a T-phase (P42/nmc) HfO$_2$ (100) film with 8 layers of metal ions and vacuum on both sides (indexing cell 3.6 Å × 3.6 Å × 5.2 Å, HCl uptake of 1 per 37 Å² per side) was studied in r2SCAN+rVV10 (remark: not checked against measurements), where its mean bond length in cation layer 1 (counted from the surface, mean of both faces) equals 2.122 Å, its mean bond length in cation layer 2 (counted from the surface, mean of both faces) equals 2.152 Å, its mean bond length in cation layer 3 (counted from the surface, mean of both faces) equals 2.134 Å and its mean bond length in cation layer 4 (counted from the surface, mean of both faces) equals 2.142 Å.

a free-standing (010) slab of nonpolar orthorhombic (Pbcn) Hf$_{0.5}$Zr$_{0.5}$O$_2$ with 2 cation layers (hkl relative to a 4.9 Å × 5.7 Å × 5.2 Å cell, alternating Hf and Zr cation planes, unpassivated) was studied in r2SCAN+rVV10 (remark: not checked against measurements; it may have no barrier to the lower form; only metastable), where its mean bond length in cation layer 1 (counted from the face with the higher vacuum level) equals 2.033 Å and its mean bond length in cation layer 2 (counted from the face with the higher vacuum level) equals 2.030 Å.